Task: estimate the HSE06 hybrid DFT result for a neutral missing Nb atom (VNb) in Zr-Nb-Cu compound Zr3NbCu2 in P4/mmm, no. 123 (24-atom simulation cell, with respect to the elemental phases) (remark: doubtful: it includes the strain energy of another functional's geometry).
Answer: defect formation energy 1.49 eV

Task: estimate the r²SCAN+SOC result for Ti incorporated on the Sc sublattice (TiSc) in Sc-Ni-Al compound Sc2NiAl8 in P4/mmm, no. 123 (1 out of 8).
Answer: density of states within about 0.4 eV of the Fermi energy 0.312 states/eV per atom

Task: estimate the evGW@r²SCAN result for As1 S2 in P21, no. 4.
Answer: calculated largest energy gap near the Fermi level 2.519 eV and calculated highest occupied to lowest unoccupied eigenvalue gap 2.519 eV

Q: What does DFT (PBEsol) give for the Mn-Fe-Co compound Mn2Fe3Co2 in C2/m, no. 12?
A: The net magnetization is 1.72 μ_B/atom.